DFT results

| formula | case | functional | remark | shortest Cl(adsorbate)–Ga(surface) bond length [Å] | d_max(Cl–Ga) to the surface [Å] | vertical offset Δz from the highest non-H atom of the pre-adsorption surface [Å] |
|---|---|---|---|---|---|---|
| bare β-Ga₂O₃ (010) surface | Cl atom (bonded to 2 Ga of the surface) of reacted HfCl4 (split into Cl3Hf (on Ga and O) and Cl (on Ga)), θ = 0.73 nm⁻² | r²SCAN+rVV10 | the surface is metastable, as it has a lower form; other products may be lower | 2.22 | 2.45 | 1.3 |